HSE06 hybrid DFT predicts that a vacancy of O in wurtzite ZnO (P63mc) (in its lowest form at each charge) (remark: not checked against measurements) has an Ω_rel at q = 0 of -7.8 Å^3, a slope of the defect formation energy versus biaxial strain in the (001) plane (tensile positive) for charge state 0 of 80 meV/% and a ∂E_form/∂ε for [100] uniaxial loading with free lateral relaxation, tensile strain positive, charge 0 of 22 meV/%.
r2SCAN meta-GGA gives F in an interstitial position in c-indium(III) oxide (in the lowest-lying minimum on its diffusion path) (remark: not checked against measurements) a defect relaxation volume in charge state -1 at E_F = E_VBM of 6.5 Å^3 and a relaxation volume of the defect with charge -1, electron chemical potential at the CBM of 1.0 Å^3.
HSE06 hybrid DFT gives an O interstitial next to a Si atom occupying a Hf lattice site in o-hafnia (Pca2_1) (charge-state-specific ground-state geometry) (remark: not checked against measurements) a defect relaxation volume in charge state -2 at E_F = E_VBM of 8.6 Å^3, a relaxation volume of the defect with charge -2, electron chemical potential at the CBM of 5.8 Å^3, a rate of change of the formation energy with equibiaxial tensile strain in (001), charge -2, Fermi level at the top of the valence band of -21 meV/% and a strain derivative of the defect formation energy under uniaxial tension along [100], charge state -2, Fermi level at the VBM of -16 meV/%.
r2SCAN meta-GGA gives Ni in an interstitial position in wurtzite aluminum nitride (P6_3mc) (in the lowest-lying minimum on its diffusion path) (remark: not checked against measurements) a defect relaxation volume in charge state +2 at E_F = E_VBM of 8.3 Å^3 and a relaxation volume of the defect with charge +2, electron chemical potential at the CBM of 21.8 Å^3.